Compound, Symmetry, Theory, Remark, "Energy of mixing ΔE_mix (reference states: Al3BAs4 and Al3BP4, both in space group Cm) [meV per atom]"
Al3BAsP3, Cm, HSE06, doubtful: it includes the strain energy of another functional's geometry, -26.30